{"formula": "Tl2SnS3", "sg": "#63", "xc": "r2SCAN", "bulk modulus [GPa]": 24}
{"formula": "DyThNi4", "sg": "#216", "xc": "r2SCAN", "formation energy [eV per atom]": -0.36}
{"formula": "Ba8Sb4H2O", "sg": "#139", "xc": "HSE06", "calculated band gap [eV]": 1.18}
{"formula": "InP", "case": "(331) surface plane", "xc": "r2SCAN+rVV10", "remark": "may be polar", "surface energy [J/m²]": 1.11, "expt.": "InP (F-43m): surface energy 0.86 J/m² (single crystal, (110) face, indentation bend fracture)"}
{"formula": "Eu3SnO", "sg": "#221", "xc": "r2SCAN", "mean linear thermal expansion at 300 K in the full quasi-harmonic approximation by r2SCAN [10⁻⁶/K]": 15.0, "share of the positive part of the expansion at 300 K that modes with a negative Grüneisen parameter cancel, by r2SCAN [%]": 0.00}
{"formula": "MnZn2Ga", "sg": "#123", "case": "double counting: following, bands: r2scan, kelvin: 600", "xc": "r2SCAN+DMFT at 600 K", "magnetic ions' share of the states at the poorer edge of the gap by DMFT, taken as 0 if there is no gap or a wide band sets it [%]": 0.00}
{"formula": "Sr2PtH6", "sg": "#139", "xc": "r2SCAN", "mass that the first step gives off as H2 [%]": 0.89}
{"formula": "BiAl(BO3)2", "sg": "#148", "xc": "r2SCAN", "mass that the first step gives off as O2 [%]": 2.3}
{"formula": "ThSi2-type YSi2", "sg": "#141", "case": "(105) surface plane", "xc": "r2SCAN", "surface energy [J/m²]": 0.56}
{"formula": "HgCo2S4", "sg": "#227", "xc": "r2SCAN+rVV10", "net magnetic moment [μB per atom]": 0.00}
{"formula": "Ti6AuGa5", "sg": "Immm", "case": "(101) surface", "xc": "r2SCAN", "work function [eV]": 4.06}
{"formula": "AgI", "sg": "F-43m", "xc": "r2SCAN", "bulk modulus [GPa]": 29, "expt.": "bulk modulus 24.3 GPa (zincblende)"}
{"formula": "Fe2Co3Al", "sg": "#65", "xc": "r2SCAN", "bulk modulus [GPa]": 205}
{"formula": "ordered CdSe0.8S0.2", "sg": "#156", "xc": "G0W0 from r2SCAN (with r2SCAN's spin-orbit coupling added)", "calculated least direct gap by G0W0 with spin-orbit coupling [eV]": 1.68, "calculated excess of the least direct gap over the band gap by G0W0 with spin-orbit coupling [eV]": 0.00}
{"formula": "AgPd2Se3", "sg": "#164", "xc": "r2SCAN+rVV10", "bulk modulus [GPa]": 70}
{"formula": "Zr3Tc2Zn", "sg": "#164", "case": "(0001) surface plane", "xc": "r2SCAN", "work function [eV]": 3.61}